Calculated properties

[r²SCAN] Na2ZnGeTe4 in I-4: volume = 34 Å³ per atom
[TM] orthorhombic InB3Sb2As2 in Amm2: volume = 19 Å³ per atom
[HSE] tetragonal ScPd5S in P4/mmm: volume = 16 Å³ per atom
[DFT-LDA] monoclinic IrN2 (iridium pernitride) in P2_1/c: volume = 9 Å³ per atom
[r²SCAN] tetragonal Be2ZnHgS4 in P-42m: volume = 18 Å³ per atom
[r²SCAN] monoclinic Sr2Ga2Al2TeS7 in Cm, uniaxial [100] strain of +2.4%: volume = 25 Å³ per atom
[HSE06+D3(BJ)] orthorhombic Sc4Se3SCl4 in Fmm2: volume = 23 Å³ per atom
[GGA-PBEsol] AlGa4NPAs3 in Cm: volume = 19 Å³ per atom
[PET-OMat-S (machine-learned potential)] tetragonal WPtAl in P4/nmm: volume = 15 Å³ per atom
[GGA-PBEsol] Mg3ZnO4 in Pmmm, -1.2% biaxial strain in the (001) plane: volume = 9 Å³ per atom
[GGA-PBEsol] LiBaP in P63/mmc: volume = 25 Å³ per atom
[MACE-MPA-0 (machine-learned potential)] tetragonal Li2InGaTe4 in I-4: volume = 32 Å³ per atom